First-principles data

Formula; Case; Functional; Remark; Arrhenius activation energy of the surface reaction starting from the adsorbed state at 250 °C [eV]; log10 of the surface reaction rate constant relative to the adsorbed state, k in s⁻¹, T = 250 °C; log10(k_rev/s⁻¹) at 250 °C; log10 of the fraction of impinging molecules that react at 250 °C
Ru (0001), bare; "reaction Ru(EtCp)2 → C14H17Ru* + H* (by C-H scission; Ru(EtCp)2 = bis(ethylcyclopentadienyl)ruthenium) at a full inhibitor layer of ethanol (bound by EtOH → C2H5O* + ½ H2; 5.7 per nm²), 1.57 nm² cell, gas at 10 Pa"; transition-state theory on optB88-vdW//r2SCAN+rVV10; "not checked against measurements; the inhibitors move aside, over an unknown barrier; with estimated vibrations"; 1.37; -0.3; 5.6; -11.4
amorphous SiO2 with 4.1×10¹⁴ OH/cm²; reaction O-H* + HfCl4 → O-HfCl3* + HCl, 1.45 nm² cell, gas at 10 Pa; transition-state theory on HSE06-D3(BJ)//r2SCAN+rVV10; "r2SCAN+rVV10 missed its lab check on sticking probabilities; one patch of a glass that a learned potential made; the slab has a lower form"; 0.50; 7.7; 9.6; 0.0